Simulation summary

| Formula | Space group | Theory | Result |
|---|---|---|---|
| Ga2AuRh2 | P4/mbm, tetragonal | r²SCAN | shortest Rh–Ga bond length 2.52 angstrom; shortest Au–Ga bond length 2.74 angstrom |
| Hf6CP2 | P21/c, monoclinic | r²SCAN | shortest Hf–C bond length 2.24 angstrom; shortest Hf–P bond length 2.59 angstrom |